DFT results

Task: estimate the SCAN+rVV10 result for Ga2TeSe (P63mc).
Answer: volume per atom 27 A^3/atom

Q: What does MACE-MPA-0+D3(BJ) (machine-learned potential) give for WCl<sub>3</sub>Br (C2/m) (at 2 GPa)?
A: The volume per atom is 22 A^3/atom.